- ordered NaCl0.6Br0.4 (space group C2/m, monoclinic), (100) surface plane, 4.5 Å film: DFT (PBEsol) theoretical VBM–CBM gap 4.66 eV
- Li2HfO3 (space group C2/m, monoclinic), (100) surface plane, 14.0 Å film: DFT-LDA surface energy 0.72 J m-2
- ScTaO4 (space group I-4m2, tetragonal), (100) surface plane, 3.9 Å film: DFT (PBEsol) E_vac − E_VBM 7.36 eV
- O3-KCrS2, (11-20) surface plane, 7.2 Å film: DFT-LDA E_vac − E_VBM 3.15 eV